First-principles data

K36CrAg17Sb18 [P-1, triclinic]
functional: r2SCAN
atomic volume: 34.3 A^3/atom

Zr2O3(CO3) [C2/m, monoclinic]
functional: r2SCAN+rVV10
atomic volume: 12.8 A^3/atom